Computed values

With r2SCAN, we obtain for amorphous Si35Sr24Ti22Al19 oxide (remark: a learned potential made the glass) a static dielectric constant of 9.85.

Calculations on amorphous Si39N34H27 at 2.230 g/cm³ with r²SCAN with HSE06's shift (remark: a learned potential made the glass; this method failed a lab check: refractive index) yield a refractive index at 633 nm of 2.112.

Calculations on amorphous Ge19S71Te10 with r²SCAN with HSE06's shift (remark: a learned potential made the glass) yield a refractive index at 1550 nm of 2.264.

With r²SCAN+rVV10, we obtain for a-Ti$_{20.8}$Zr$_{9.7}$Mg$_{4.2}$O$_{65.3}$ (remark: a learned potential made the glass) a density of 4.377 g/cm³, a Young's modulus of 131 GPa, a mean coordination of the cations of 5.98, a mean bond length of 2.018 Å and a formation energy of -3.38 eV/atom.

With r²SCAN with HSE06's shift, we obtain for amorphous Sb27As17Te50Se6 (remark: a learned potential made the glass) a refractive index at 1550 nm of 4.745.

With r²SCAN with HSE06's shift, we obtain for a-Sn$_{18.9}$Ga$_{14.4}$Zn$_{3.7}$O$_{63}$ (remark: a learned potential made the glass) a refractive index at 633 nm of 1.997.

Calculations on amorphous Sc37Hf35Zr28 oxynitride with 12% N with r2SCAN (remark: a learned potential made the glass) yield a static dielectric constant of 23.3.

With r²SCAN with HSE06's shift, we obtain for a-Ta$_{19}$Hf$_{7.2}$Si$_{3.9}$O$_{69.8}$ (remark: a learned potential made the glass) a computed Tauc gap of 4.95 eV and a refractive index at 633 nm of 1.965.

With r2SCAN, we obtain for amorphous Hf78Y22 oxynitride with 47% N (remark: a learned potential made the glass) a static dielectric constant of 21.7.

Calculations on a-GeTeSe (atomic ratio Ge:Te:Se = 23:40:37) with r2SCAN (remark: a learned potential made the glass) yield a static dielectric constant of 13.2.

With a learned potential, we obtain for a-Mg–Si–Ta–O–N (24 at.% Mg, 16.4 at.% Si, 4 at.% Ta, 33.4 at.% O and 22.3 at.% N) a density of 3.596 g/cm³, a number density of 82.91 atoms/nm³ and a mean coordination of the cations of 4.515.

With r²SCAN with HSE06's shift, we obtain for a-GeAsTeSe (atomic ratio Ge:As:Te:Se = 25:17:14:44) (remark: a learned potential made the glass) a refractive index at 1550 nm of 3.021.